a-SiO2 with a surface OH coverage of 4.1 per nm², reaction O-H* + RuO4 → O-RuO3(OH)* at a full inhibitor layer of butanoic acid (bound by nPrCOOH + OH* → C4H7O2* + H2O; 3.4 per nm²), less one molecule per cell,, 1.45 nm² cell by rev-vdW-DF2//r²SCAN+rVV10 (remark: not checked against measurements; one patch of a glass that a learned potential made; the slab has a lower form) → transition-state energy relative to the separated reactants 0.77 eV, activation energy from the adsorbed state 1.16 eV, ΔE_TS = E_TS(with inhibitor) − E_TS(without inhibitor), best site on each surface 0.06 eV, adsorbed-product state energy with respect to the isolated reactants 0.74 eV